First-principles data

- BF₄Li (space group P3₁21), conduction-band electrons: r²SCAN+SOC Seebeck coefficient at 900 K (doping 1e+18 per cm³) -592 μV/K, Seebeck coefficient at 900 K (doping 1e+19 per cm³) -395 μV/K, Seebeck coefficient at 900 K (doping 1e+20 per cm³) -205 μV/K, Seebeck coefficient at 900 K (doping 1e+21 per cm³) -62 μV/K
- MgSe₄Y₂ spinel, conduction-band electrons: HSE06+SOC Seebeck coefficient at 900 K (doping 1e+18 per cm³) -512 μV/K, Seebeck coefficient at 900 K (doping 1e+19 per cm³) -317 μV/K, Seebeck coefficient at 900 K (doping 1e+20 per cm³) -143 μV/K
- BaZrSi3O9 (space group P-6c2), holes: HSE06+SOC Seebeck coefficient at 900 K (doping 1e+18 per cm³) 795 μV/K, Seebeck coefficient at 900 K (doping 1e+19 per cm³) 596 μV/K, Seebeck coefficient at 900 K (doping 1e+20 per cm³) 398 μV/K, Seebeck coefficient at 900 K (doping 1e+21 per cm³) 199 μV/K
- Mg2B24C (space group P-4n2), electrons: HSE06+SOC Seebeck coefficient at 900 K (doping 1e+18 per cm³) -624 μV/K, Seebeck coefficient at 900 K (doping 1e+19 per cm³) -426 μV/K, Seebeck coefficient at 900 K (doping 1e+20 per cm³) -240 μV/K, Seebeck coefficient at 900 K (doping 1e+21 per cm³) -104 μV/K
- wurtzite-derived N₄WZn₃, p-type carriers: HSE06+SOC Seebeck coefficient at 900 K (doping 1e+18 per cm³) 725 μV/K, Seebeck coefficient at 900 K (doping 1e+19 per cm³) 527 μV/K, Seebeck coefficient at 900 K (doping 1e+20 per cm³) 334 μV/K, Seebeck coefficient at 900 K (doping 1e+21 per cm³) 168 μV/K
- CaGeMg (space group Pnma), conduction-band electrons: r²SCAN+SOC (remark: The undoped crystal's own electrons and holes change the coefficient by 10 μV/K or more up to 10¹⁸ per cm³ at 300 K, up to 10¹⁹ at 600 K and up to 10²⁰ at 900 K, and the second set's often at heavier doping and lower temperature too. Those values hang on the gap, and on giving electrons and holes the same relaxation time. r2SCAN usually makes a gap too narrow. HSE06 gives these bands a gap of 0.27 eV) Seebeck coefficient at 900 K (doping 1e+18 per cm³) -30 μV/K, Seebeck coefficient at 900 K (doping 1e+19 per cm³) -65 μV/K, Seebeck coefficient at 900 K (doping 1e+20 per cm³) -232 μV/K, Seebeck coefficient at 900 K (doping 1e+21 per cm³) -140 μV/K
- ordoñezite (O₆Sb₂Zn), p-type carriers: r²SCAN+SOC Seebeck coefficient at 900 K (doping 1e+18 per cm³) 833 μV/K, Seebeck coefficient at 900 K (doping 1e+19 per cm³) 635 μV/K, Seebeck coefficient at 900 K (doping 1e+20 per cm³) 437 μV/K, Seebeck coefficient at 900 K (doping 1e+21 per cm³) 238 μV/K
- Ga3PTe3 (space group Cm), holes: HSE06+SOC Seebeck coefficient at 900 K (doping 1e+18 per cm³) -112 μV/K, Seebeck coefficient at 900 K (doping 1e+19 per cm³) 194 μV/K, Seebeck coefficient at 900 K (doping 1e+20 per cm³) 226 μV/K, Seebeck coefficient at 900 K (doping 1e+21 per cm³) 64 μV/K
- B₆O₁₈Pb₈Zn (space group R-3), p-type carriers: r²SCAN+SOC Seebeck coefficient at 900 K (doping 1e+18 per cm³) 778 μV/K, Seebeck coefficient at 900 K (doping 1e+19 per cm³) 579 μV/K, Seebeck coefficient at 900 K (doping 1e+20 per cm³) 381 μV/K, Seebeck coefficient at 900 K (doping 1e+21 per cm³) 184 μV/K
- Ba₃S₄Sr (space group Cmmm), conduction-band electrons: r²SCAN+SOC Seebeck coefficient at 900 K (doping 1e+18 per cm³) -647 μV/K, Seebeck coefficient at 900 K (doping 1e+19 per cm³) -449 μV/K, Seebeck coefficient at 900 K (doping 1e+20 per cm³) -255 μV/K, Seebeck coefficient at 900 K (doping 1e+21 per cm³) -95 μV/K
- KH₄C₂PO₆ (space group P2₁), p-type carriers: r²SCAN+SOC (remark: The holes are so heavy that they may hop rather than move in bands, which the calculation assumes) Seebeck coefficient at 900 K (doping 1e+18 per cm³) 826 μV/K, Seebeck coefficient at 900 K (doping 1e+19 per cm³) 628 μV/K, Seebeck coefficient at 900 K (doping 1e+20 per cm³) 429 μV/K, Seebeck coefficient at 900 K (doping 1e+21 per cm³) 228 μV/K
- AgCuHgSe₄Si (space group I-4), conduction-band electrons: r²SCAN+SOC (remark: The undoped crystal's own electrons and holes change the coefficient by 10 μV/K or more up to 10¹⁸ per cm³ at 600 K and up to 10¹⁹ at 900 K, and the second set's often at heavier doping and lower temperature too. Those values hang on the gap, and on giving electrons and holes the same relaxation time. r2SCAN usually makes a gap too narrow. HSE06 gives these bands a gap of 0.80 eV) Seebeck coefficient at 900 K (doping 1e+18 per cm³) -105 μV/K, Seebeck coefficient at 900 K (doping 1e+19 per cm³) -129 μV/K, Seebeck coefficient at 900 K (doping 1e+20 per cm³) -131 μV/K
- K2Mg(H2P2O7)2·2H2O (space group P-1), electrons: HSE06+SOC Seebeck coefficient at 900 K (doping 1e+18 per cm³) -553 μV/K, Seebeck coefficient at 900 K (doping 1e+19 per cm³) -356 μV/K, Seebeck coefficient at 900 K (doping 1e+20 per cm³) -171 μV/K
- HgO₂Sr (space group R-3m), p-type carriers: r²SCAN+SOC Seebeck coefficient at 900 K (doping 1e+18 per cm³) 825 μV/K, Seebeck coefficient at 900 K (doping 1e+19 per cm³) 627 μV/K, Seebeck coefficient at 900 K (doping 1e+20 per cm³) 430 μV/K, Seebeck coefficient at 900 K (doping 1e+21 per cm³) 248 μV/K
- O₂RbTl (space group R-3m), p-type carriers: HSE06+SOC Seebeck coefficient at 900 K (doping 1e+18 per cm³) 895 μV/K, Seebeck coefficient at 900 K (doping 1e+19 per cm³) 697 μV/K, Seebeck coefficient at 900 K (doping 1e+20 per cm³) 498 μV/K, Seebeck coefficient at 900 K (doping 1e+21 per cm³) 301 μV/K
- Ge3As2Se6 (space group R-3m), holes: HSE06+SOC Seebeck coefficient at 900 K (doping 1e+18 per cm³) 67 μV/K, Seebeck coefficient at 900 K (doping 1e+19 per cm³) 269 μV/K, Seebeck coefficient at 900 K (doping 1e+20 per cm³) 230 μV/K, Seebeck coefficient at 900 K (doping 1e+21 per cm³) 105 μV/K
- Zn3SeS2 (space group Cc), electrons: HSE06+SOC Seebeck coefficient at 900 K (doping 1e+18 per cm³) -418 μV/K, Seebeck coefficient at 900 K (doping 1e+19 per cm³) -227 μV/K, Seebeck coefficient at 900 K (doping 1e+20 per cm³) -80 μV/K
- Lu₄O₉Sr₃ (space group R3), conduction-band electrons: r²SCAN+SOC Seebeck coefficient at 900 K (doping 1e+18 per cm³) -529 μV/K, Seebeck coefficient at 900 K (doping 1e+19 per cm³) -332 μV/K, Seebeck coefficient at 900 K (doping 1e+20 per cm³) -152 μV/K
- Ca₂O₇Ta₂ (space group Cmc2₁), p-type carriers: r²SCAN+SOC Seebeck coefficient at 900 K (doping 1e+18 per cm³) 812 μV/K, Seebeck coefficient at 900 K (doping 1e+19 per cm³) 614 μV/K, Seebeck coefficient at 900 K (doping 1e+20 per cm³) 416 μV/K, Seebeck coefficient at 900 K (doping 1e+21 per cm³) 223 μV/K
- Al₂O₆W (space group P-31m), p-type carriers: r²SCAN+SOC Seebeck coefficient at 900 K (doping 1e+18 per cm³) 750 μV/K, Seebeck coefficient at 900 K (doping 1e+19 per cm³) 553 μV/K, Seebeck coefficient at 900 K (doping 1e+20 per cm³) 359 μV/K, Seebeck coefficient at 900 K (doping 1e+21 per cm³) 191 μV/K
- CaF2-type N₂U, p-type carriers: HSE06+SOC Seebeck coefficient at 900 K (doping 1e+18 per cm³) 759 μV/K, Seebeck coefficient at 900 K (doping 1e+19 per cm³) 639 μV/K, Seebeck coefficient at 900 K (doping 1e+20 per cm³) 442 μV/K, Seebeck coefficient at 900 K (doping 1e+21 per cm³) 248 μV/K
- BaAuScSe3 (space group P21/m), holes: r²SCAN+SOC (remark: The undoped crystal's own electrons and holes change the coefficient by 10 μV/K or more up to 10¹⁹ per cm³ at 600 K and up to 10²⁰ at 900 K, and the second set's often at heavier doping and lower temperature too. Those values, of which some even have their sign reversed, hang on the gap, and on giving electrons and holes the same relaxation time. r2SCAN usually makes a gap too narrow. HSE06 gives these bands a gap of 0.87 eV) Seebeck coefficient at 900 K (doping 1e+18 per cm³) -53 μV/K, Seebeck coefficient at 900 K (doping 1e+19 per cm³) 89 μV/K, Seebeck coefficient at 900 K (doping 1e+20 per cm³) 210 μV/K, Seebeck coefficient at 900 K (doping 1e+21 per cm³) 58 μV/K
- In₂SSe₃Zn (space group P1), conduction-band electrons: r²SCAN+SOC Seebeck coefficient at 900 K (doping 1e+18 per cm³) -414 μV/K, Seebeck coefficient at 900 K (doping 1e+19 per cm³) -225 μV/K, Seebeck coefficient at 900 K (doping 1e+20 per cm³) -84 μV/K
- AlCu₂GaTe₄ (space group I-42m), conduction-band electrons: r²SCAN+SOC (remark: The undoped crystal's own electrons and holes change the coefficient by 10 μV/K or more up to 10¹⁸ per cm³ at 600 K and up to 10¹⁹ at 900 K, and the second set's often at heavier doping and lower temperature too. Those values hang on the gap, and on giving electrons and holes the same relaxation time. r2SCAN usually makes a gap too narrow. HSE06 gives these bands a gap of 0.88 eV) Seebeck coefficient at 900 K (doping 1e+18 per cm³) -144 μV/K, Seebeck coefficient at 900 K (doping 1e+19 per cm³) -266 μV/K, Seebeck coefficient at 900 K (doping 1e+20 per cm³) -162 μV/K, Seebeck coefficient at 900 K (doping 1e+21 per cm³) -75 μV/K
- Li₄P₄O₈N₄H₄·4H₂O (space group P-1), conduction-band electrons: HSE06+SOC Seebeck coefficient at 900 K (doping 1e+18 per cm³) -569 μV/K, Seebeck coefficient at 900 K (doping 1e+19 per cm³) -372 μV/K, Seebeck coefficient at 900 K (doping 1e+20 per cm³) -184 μV/K
- ClLuMoO₄ (space group P-1), p-type carriers: r²SCAN+SOC Seebeck coefficient at 900 K (doping 1e+18 per cm³) 774 μV/K, Seebeck coefficient at 900 K (doping 1e+19 per cm³) 575 μV/K, Seebeck coefficient at 900 K (doping 1e+20 per cm³) 376 μV/K, Seebeck coefficient at 900 K (doping 1e+21 per cm³) 174 μV/K
- C₄H₅AgN₂ (space group P2₁/c), conduction-band electrons: r²SCAN+SOC Seebeck coefficient at 900 K (doping 1e+18 per cm³) -778 μV/K, Seebeck coefficient at 900 K (doping 1e+19 per cm³) -580 μV/K, Seebeck coefficient at 900 K (doping 1e+20 per cm³) -381 μV/K, Seebeck coefficient at 900 K (doping 1e+21 per cm³) -179 μV/K
- SSe (space group C2), conduction-band electrons: r²SCAN+SOC Seebeck coefficient at 900 K (doping 1e+18 per cm³) -711 μV/K, Seebeck coefficient at 900 K (doping 1e+19 per cm³) -514 μV/K, Seebeck coefficient at 900 K (doping 1e+20 per cm³) -320 μV/K, Seebeck coefficient at 900 K (doping 1e+21 per cm³) -148 μV/K
- Li2CeP2 (space group P-3m1), holes: r²SCAN+SOC (remark: The undoped crystal's own electrons and holes change the coefficient by 10 μV/K or more up to 10¹⁸ per cm³ at 600 K and up to 10¹⁹ at 900 K, and the second set's often at heavier doping and lower temperature too. Those values hang on the gap, and on giving electrons and holes the same relaxation time. r2SCAN usually makes a gap too narrow. HSE06 gives these bands a gap of 1.36 eV) Seebeck coefficient at 900 K (doping 1e+18 per cm³) 561 μV/K, Seebeck coefficient at 900 K (doping 1e+19 per cm³) 556 μV/K, Seebeck coefficient at 900 K (doping 1e+20 per cm³) 469 μV/K, Seebeck coefficient at 900 K (doping 1e+21 per cm³) 279 μV/K
- AgKSe (space group P4/nmm), p-type carriers: r²SCAN+SOC (remark: The undoped crystal's own electrons and holes change the coefficient by 10 μV/K or more up to 10¹⁸ per cm³ at 900 K, and the second set's often at heavier doping and lower temperature too. Those values hang on the gap, and on giving electrons and holes the same relaxation time. r2SCAN usually makes a gap too narrow. HSE06 gives these bands a gap of 1.34 eV) Seebeck coefficient at 900 K (doping 1e+18 per cm³) 480 μV/K, Seebeck coefficient at 900 K (doping 1e+19 per cm³) 514 μV/K, Seebeck coefficient at 900 K (doping 1e+20 per cm³) 321 μV/K, Seebeck coefficient at 900 K (doping 1e+21 per cm³) 142 μV/K
- Cd₃MgTe₄ (space group Amm2), p-type carriers: r²SCAN+SOC Seebeck coefficient at 900 K (doping 1e+18 per cm³) 640 μV/K, Seebeck coefficient at 900 K (doping 1e+19 per cm³) 443 μV/K, Seebeck coefficient at 900 K (doping 1e+20 per cm³) 251 μV/K, Seebeck coefficient at 900 K (doping 1e+21 per cm³) 94 μV/K
- Zn2SnO4 (space group Cmmm), electrons: r²SCAN+SOC Seebeck coefficient at 900 K (doping 1e+18 per cm³) -439 μV/K, Seebeck coefficient at 900 K (doping 1e+19 per cm³) -247 μV/K, Seebeck coefficient at 900 K (doping 1e+20 per cm³) -93 μV/K